A 2D form of zirconium nitride bromide (ZrNBr) was studied in PBE+D3(BJ), where its electron affinity equals 4.61 eV.